Simulation summary

We ran r²SCAN on HSE06 geometries on Cl on C's site next to vanadium (V, which isn't a vacancy) on Si's site in 4H-SiC in P63mc (4H polytype, charge +1, spin 3/2, on the quasi-cubic site of C and the quasi-cubic site of Si, about Cs symmetry, nucleus: C with 4 Si at 1.86 to 1.89 Å, 6.65 Å from the atom with the most spin, mean of 2 alike) (remark: in a test radical the isotropic part was over 25% off the all-electron value) and found that its ¹³C Fermi contact term a is 12.1 MHz and its b(¹³C) (where A∥ = a + 2b) is 0.42 MHz.

We ran DD-PBE0 on HSE06 geometries on Au on C's site in C in Fd-3m (charge +1, spin 1, about C3v symmetry, nucleus: C with 4 C at 1.52 to 1.55 Å, 3.94 Å from the atom with the most spin, mean of 6 alike) and found that its ¹³C Fermi contact term a is 16.2 MHz, its b(¹³C) (where A∥ = a + 2b) is 2.24 MHz and its spin density integrated over the atom's Voronoi cell is 0.034 electrons.